compound & functional & remark & result \\
\hline
SrHfO3/SrZr0.5Ti0.5O3, pseudomorphic on SrHfO3(001) & a dielectric-dependent hybrid+SOC & this method failed a lab check: barrier for electrons & band offset CBM(SrZr0.5Ti0.5O3) − CBM(SrHfO3) -1.638 eV \\
AlGaN (Al fraction 0.0625)/AlGaN (Al fraction 0.1875), pseudomorphic on GaN(0001) & HSE06+SOC & - & band offset CBM(Al0.1875Ga0.8125N) − CBM(Al0.0625Ga0.9375N) 0.130 eV; computed Eg(Al0.0625Ga0.9375N) 3.346 eV; computed Eg(Al0.1875Ga0.8125N) 3.572 eV \\
GaP0.25Sb0.75/In0.9375Ga0.0625P on In0.9375Ga0.0625P(001) & HSE06+SOC & - & band offset CBM(In0.9375Ga0.0625P) − CBM(GaP0.25Sb0.75) -0.461 eV; band offset VBM(GaP0.25Sb0.75) − VBM(In0.9375Ga0.0625P) 0.995 eV; computed Eg(GaP0.25Sb0.75) 0.877 eV; computed Eg(In0.9375Ga0.0625P) 1.412 eV \\
InAlP (In fraction 0.375)/InAlP (In fraction 0.5), pseudomorphic on GaAs(001) & HSE06+SOC & - & band offset CBM(In0.5Al0.5P) − CBM(In0.375Al0.625P) 0.080 eV; band offset VBM(In0.375Al0.625P) − VBM(In0.5Al0.5P) -0.021 eV; computed Eg(In0.375Al0.625P) 2.141 eV; computed Eg(In0.5Al0.5P) 2.199 eV \\